Compound  Case  Method  Remark  Result
Cl2-induced Ge–Ge bond oxidation in a GeH2(GeH3)-GeH3 cluster modeling elemental Ge under aqueous conditions  3 additional explicit water molecules, 1 M etchant, single-step oxidation  ωB97M-V/C-PCM//B3LYP-D4  this method missed its lab check  free energy of the pre-reaction complex with respect to the isolated reactants at 25 °C 43.0 kJ mol⁻¹; Gibbs energy of the transition state relative to the separated reactants (2 Ge-Cl bonds form, Ge-Ge breaks and Cl-Cl breaks, 25 °C) 131.9 kJ/mol; ΔG of the product complex vs. separated reactants (25 °C) -244.9 kJ mol⁻¹
cleavage of the Si–O bond by aqueous F⁻ in the Si(OSiH3)2F-OSiH3 cluster model of SiO2  associative attack at 1 molar etchant, with 3 more water molecules included explicitly  r²SCAN-D4/SMD//B3LYP-D4  this method missed its lab check  free energy of the pre-reaction complex with respect to the isolated reactants at 25 °C 19.3 kJ mol⁻¹; Gibbs free energy change at 25 °C from the separated reactants to transition state 1 (Si-F bond-forming step) 29.7 kJ mol⁻¹; free energy of intermediate 1 (adduct) at 25 °C with respect to the separated reactants 1.7 kJ mol⁻¹; free energy of the second transition state (formation of the Si–O bond) relative to the isolated reactants at 25 °C 33.5 kJ mol⁻¹; free energy of intermediate 2 (an adduct) with respect to the isolated reactants at 25 °C 31.7 kJ mol⁻¹; free energy of the third transition state (3 hydrogen transfers) relative to the isolated reactants at 25 °C 59.1 kJ mol⁻¹
SiH3-H + HO2⁻ reaction (Si–H oxidation in water)  with 3 extra water molecules treated explicitly, 1 mol L⁻¹ etchant, oxidation via a multistep mechanism  r²SCAN-D4/SMD//B3LYP-D4  this method missed its lab check  free energy of the pre-reaction complex with respect to the isolated reactants at 25 °C 15.7 kJ mol⁻¹; Gibbs free energy change at 25 °C from the separated reactants to transition state 1 (Si-O bond-forming step) 32.8 kJ mol⁻¹; Gibbs free energy change for forming the intermediate adduct from the separated reactants at 25 °C 19.1 kJ mol⁻¹; free energy of the second transition state (H–O bond forming, Si–H and O–O bonds breaking, hydrogen transfer) with respect to the isolated reactants at 25 °C 36.9 kJ mol⁻¹; ΔG of the product complex vs. separated reactants (25 °C) -419.8 kJ mol⁻¹
cleavage of the In–O bond by aqueous F⁻ in the InF2(H2O)-OIn(OH)2(H2O) cluster model of In2O3  3 extra explicit H2O, [etchant] = 1 M, incoming ligand coordinates to the metal first  PBE0-D3(BJ)/SMD//B3LYP-D4  this method missed its lab check; includes the metal's uptake of water; the metal may hold too few waters; forms with a further bridge, which can be much lower, were left out  free energy of the pre-reaction complex with respect to the isolated reactants at 25 °C -42.1 kJ mol⁻¹; Gibbs free energy change at 25 °C from the separated reactants to transition state 1 (In-F bond-forming step) -14.4 kJ mol⁻¹; G_rel of the intermediate after coordination of a new non-water ligand to the metal and before bond cleavage (25 °C, reference: separated reactants) -59.1 kJ mol⁻¹; ΔG_TS2 relative to the free reactants (In-O breaking, T = 25 °C) -10.6 kJ mol⁻¹; ΔG of the product complex vs. separated reactants (25 °C) -15.3 kJ mol⁻¹